Calculated properties

Compound; Symmetry; System; Method; Remark; Result
rutile TiO2; P42/mnm; Fe on Ti's site, net spin 5 μB at charge -1 and 4 μB at charge -2; HISS; "depends on the cell's size; such values missed their lab check"; "classical (Franck-Condon) emission energy for radiative electron capture at charge -1 0.28 eV; vertical photoionization energy for electron emission from charge state -2 2.21 eV"
fifth intermediate in the aqueous cleavage of the Si-N bond of Si(NH2)2-NH in the ring Si(NH2)2NH(SiH2NH)3 (a cluster model of silicon nitride) by water (helped by H3PO4); -; "3 further explicit waters, etchant at 1 mol/L, associative path; at this point: adduct"; ωB97M-V/SMD//B3LYP-D4; -; "Wiberg bond index (WBI) for the Si-N bond to the departing group 0.71; central Si atomic charge (IAO) 1.73 e; IAO atomic charge on the departing N atom -1.18 e; Wiberg bond index (WBI) for the new Si-O bond 0.74"
bixbyite In₂O₃; Ia-3, No. 206; Bi incorporated on the In sublattice (BiIn), In(C2) site, q = +2, without phonon-carrier scattering, n_def = 1e20 cm⁻³; HSE06 (partly with r2SCAN force constants) + T-matrix and Boltzmann transport; the same calculation in r2SCAN missed its lab check on dopants that give free carriers; lattice thermal conductivity κ_L at 300 K in the mass-only approximation for defect scattering 11.8 W/(m·K)
NbN; Fm-3m, No. 225; under hydrostatic tension; DFT-r2SCAN; in r2SCAN the structure is unstable, or nearly so, even before it's strained; "hydrostatic tensile stress at a mean linear strain of 12% 51.5 GPa; hydrostatic tensile stress at a mean linear strain of 14% 52.7 GPa; hydrostatic tensile stress at a mean linear strain of 16% 53.0 GPa; hydrostatic tensile stress at a mean linear strain of 18% 52.6 GPa; hydrostatic tensile stress at a mean linear strain of 20% 51.6 GPa"
Ca- and Ta-codoped o-ZrO₂ (Pca2₁), Ca at 6.25% and Ta at 12.5% of the cation sublattice; -; zero stress, one Zr₂₆Ta₄Ca₂O₆₄ special quasirandom structure (SQS); r2SCAN+rVV10; -; "mean BEC of Ta 6.26 e; mean BEC of Zr 5.39 e; mean BEC of Ca 2.57 e; mean BEC of O -2.66 e"
fcc Cu Σ17(410)[001] STGB with a solute Ar atom; -; A = 0.79 nm² per solute; DFT-r2SCAN; only its sign was checked against measurements; "change in ideal work of separation per segregant atom, Rice-Wang thermodynamic model, segregant at its most favourable site on either fracture surface (negative if embrittling) -4.04 eV; change in work of separation per unit area (solute at its most stable site on either fracture surface) -0.82 J/m2"
w-ZnS:Ca with Ca at 8.33% of cation sites; -; zero stress, one Zn₄₄Ca₄S₄₈ special quasirandom structure (SQS); DFT-HSE06; not checked against measurements; "ε_11^S (static, ⊥ c) 8.15; static dielectric constant parallel to c at constant strain, ε_∥^S 8.92; high-frequency dielectric constant perpendicular to the c axis 4.94; high-frequency dielectric constant parallel to the c axis 5.03"
N₂H₄* + Cl* → NH₂NH* + HCl* on Mo(321) (7.2 Cl/nm² precoverage); -; surface cell area 1.11 nm²; r2SCAN+rVV10//rev-vdW-DF2; not checked against measurements; ΔE_r (each adsorbed species calculated separately) 1.66 eV
Nb₄N₃; I4/mmm, No. 139; Ta impurity, rich limits from the elemental reference phases or the onset of spontaneous vacancy formation, neglecting secondary compound phases; optB86b-vdW on r2SCAN geometries; not checked against measurements; "equilibrium activation energy for diffusion by the interstitial mechanism, relative to its most stable site (Nb-rich limit) 8.45 eV; equilibrium activation energy for diffusion by the interstitial mechanism, relative to its most stable site (N-rich limit) 10.46 eV"
bare Au(111) surface; -; ordered monolayer of the phosphonic acid C11H25O3P (R-PO(OH)2 → RPO3H* + ½ H2, R = undecyl), Γ = 3.43 molecules nm⁻², 1/cell; BEEF-vdW on rev-vdW-DF2 geometries; "not checked against measurements; without the herringbone reconstruction"; "reaction energy per molecule relative to the uncoated surface and gas-phase molecules (negative = favorable) -0.71 eV; substrate workfunction (WF) before SAM deposition 5.35 eV"
breaking of the silicon–silicon bond in SiH₃-SiH₃ (a molecular model of silicon) by the HF₂⁻ ion in water; -; microsolvated with 1 extra H2O, 1 mol·L⁻¹ etchant, associative (via adduct); DLPNO-CCSD(T)/CBS//B3LYP-D4 plus ωB97M-V/SMD solvation; "this method missed its lab check; the change with temperature is unreliable; with so few waters the barrier may be far off"; lg(k/s⁻¹) per bond from Eyring theory at 80 °C and c(etchant) = 1 mol/L -4.0
HfB₂; P6/mmm, No. 191; AlB₂-type crystal, [10-10] tensile test, cell otherwise free to relax; DFT-r2SCAN; -; "volume change at 12.5% tensile strain 7.4 %; volume change at 13.8% tensile strain 7.9 %; volume change at 15% tensile strain 8.5 %"
the aqueous cleavage of the Si-C bond of Si(OSiH3)(OH)2-CH3 (a cluster model of a low-k organosilicate) by two HF; -; 3 further explicit waters, etchant at 1 mol/L, its parts already together, associative path; r2SCAN-D4/SMD//B3LYP-D4; this method missed its lab check; "largest free energy barrier at 25 °C measured from the reactants or any preceding minimum 151.3 kJ/mol; log10 of the Eyring rate constant per bond (s⁻¹) at 25 °C and 1 M preassociated etchant -13.7"
initially bare ZrN(100), after adsorbing 9.5 S per nm²; -; reaction H2S(g) → S(surface) + H2(g), 0.84 nm² cell; RPBE//r2SCAN+rVV10; "not checked against measurements; a rebuilt layer, which a real surface needn't reach; the slab may be too thin"; average reaction energy from zero to this coverage -0.95 eV
unsupported 2-cation-layer slab model of the rutile (P42/mnm) SnO₂ (110) surface; -; clean slab; HSE06 on r2SCAN+rVV10 geometries; "not checked against measurements; the k-mesh can miss a band edge"; "E_vac − E_VBM averaged over both surfaces 8.93 eV; E_vac − E_CBM averaged over both faces 6.20 eV; calculated band gap E_g (counting any surface states) 2.73 eV"
an extra Zn atom in amorphous Ta3N5; -; charge +2, mean over cells; HSE06 on r2SCAN geometries; "not checked against measurements; a learned potential made the glass; a lower path may be missing"; overall barrier to travel 10 Å from the most stable position 2.94 eV
amorphous 1:3:6 indium-gallium-zinc oxide; -; "O atom (bonded to 1 In and 3 Zn; 3.34 Å from the defect) at interstitial H (charge -1; as a hydroxyl; nearest metals Ga at 2.5 Å, Zn at 2.7 Å, Ga at 2.8 Å, Zn at 2.9 Å and In at 2.9 Å)"; DFT-r2SCAN; "such values missed their lab check; a learned potential made the glass; metals trap two of the electrons, and in HSE06 such forms are almost never as stable as charge +1; includes a lasting rearrangement of the glass"; "¹⁷O quadrupolar coupling constant C_Q -2.24 MHz; quadrupole asymmetry parameter η 0.61"
MgF₂(110); -; ligand transfer F* + SiBr4 → Br* + SiFBr3, which hands Br to a top Mg atom (originally bonded to 5 F), 1.58 nm² surface cell; rev-vdW-DF2//r2SCAN+rVV10; r2SCAN+rVV10 missed its lab check on barriers; "barrier height measured from the adsorbed state 0.65 eV; energy of the TS referenced to the separated reactants 0.05 eV; reverse activation energy from the adsorbed products 0.35 eV"
2H-MoTe₂; -; Gd incorporated on the Mo sublattice (GdMo), dopant-favourable growth limit, (Δμ_Gd, Δμ_Mo) = (-3.91, -0.55) eV with respect to the elements; r2SCAN+rVV10 with HSE06 band edges; "the guest's 4f shell is frozen; not checked against measurements"; "formation energy E_f of the defect with charge 0 for a Fermi level at the top of the valence band 2.69 eV; formation energy E_f of the defect with charge -1 for a Fermi level at the top of the valence band 3.16 eV; formation energy E_f of the defect with charge -2 for a Fermi level at the top of the valence band 3.94 eV; formation energy E_f of the defect with charge -3 for a Fermi level at the top of the valence band 5.00 eV; midgap formation energy 2.56 eV"
ZrO₂ in the amorphous state; -; reaction Zr-O + HBr → Zr-Br + H-O of one molecule with one Zr-O bond, local geometry of one site selected for a low transition state: Zr–O 1.96 Å, Zr–O–Zr 146°, 6 O nearest neighbours at the attacked Zr, 2 Zr at the leaving O; rev-vdW-DF2 on r2SCAN+rVV10 geometries; "barely checked against measurements; a learned potential made the glass; other bonds change too; probably about 0.2 eV too low, to judge by coupled cluster on molecules; the search is unsure in glasses with a metal"; ΔE‡ (relative to the separated gas molecule and glass) 1.27 eV
reaction intermediate for the protolytic cleavage W(OH)₃Br₂ + H₂O → W(OH)₄Br + HBr (gas phase); -; doublet, whose only reacting bonds are the old H-O and the new W-O; PW6B95-D3(BJ)//ωB97X-D3(BJ); "not checked against measurements; strong spin-orbit coupling is left out"; enthalpy minus the summed enthalpies of the isolated reactants, all at 298 K -10.3 kJ/mol
the reaction dmap* → CH3N(CH3)CH2C(CH3)O* + H* on Ni/Si-terminated NiSi(111) precovered with 10.4 O per nm²; -; 1.16 nm² cell, dmap: 1-dimethylamino-2-propoxide; harmonic transition-state theory on RPBE//rev-vdW-DF2; "the surface itself rearranges; the layer rearranges into a lower form than its reference; the layer has a lower arrangement that the search missed; counts from the reactant's rearranged layer; the search may have missed a lower arrangement of the layer; may include a further rebuilding of the surface"; "log10(k_f/s⁻¹) at 200 °C -5.1; log10(k_f/s⁻¹) at 300 °C -1.9; log10(k_f/s⁻¹) at 400 °C 0.4"
TiAlN₂; I4₁/amd, No. 141; carbon trapped by the titanium vacancy, C bonded to 1 N atoms, one Al shifted from its own site to the Ti sublattice, host N off-site; DFT-r2SCAN; -; "lowest of the three local vibrational mode energies of C (host atoms fixed) 80 meV; intermediate ħω of the three localized C modes in a rigid host lattice 94 meV; vibrational quantum hν of C in a rigid host (stiffest of three modes) 131 meV"
the reaction Al(EtCp)(CH3)2* → Al(EtCp)(CH3)* + CH3* on Al-terminated NiAl(100); -; -; harmonic transition-state theory on RPBE//rev-vdW-DF2; an adsorbate's ring lies on the surface, and has nearly left its metal; "log10(k_f/s⁻¹) at 200 °C 8.1; log10(k_f/s⁻¹) at 300 °C 9.0; log10(k_f/s⁻¹) at 400 °C 9.6; common logarithm of the rate constant of the back reaction in s⁻¹ per site, at 300 °C and unit coverages 4.6"